Calculated properties

crystal & space group & system & functional & result \\
\hline
ZrAl2Ge & No. 139 & - & r2SCAN meta-GGA & net magnetic moment 0.0 μB per atom \\
Sr2NI & No. 166 & (10-17)-oriented surface & r2SCAN meta-GGA & surface energy 0.4 J/m² \\
Hf3SiC & No. 63 & (011)-oriented surface & r2SCAN meta-GGA & surface energy 2.2 J/m² \\
Ca5Se4S & Immm & - & derived from diffusion Monte Carlo on cohesion (with LDA's fixed nodes) and from the RPA on formation and cohesion (on r2SCAN's orbitals) & shortfall of the RPA's cohesive energy 0.23 eV per atom \\
La3Ni2Sn3 & No. 63 & - & r2SCAN meta-GGA & volume 25 Å³ per atom \\
ZrTi2H4 & I41/a & - & r2SCAN meta-GGA & volume 9 Å³ per atom \\
Sc2In4O9 & No. 165 & - & r2SCAN meta-GGA & shear modulus 73 GPa; Young's modulus 192 GPa \\
Ti5Te8 & No. 12 & - & r2SCAN meta-GGA & volume 26 Å³ per atom \\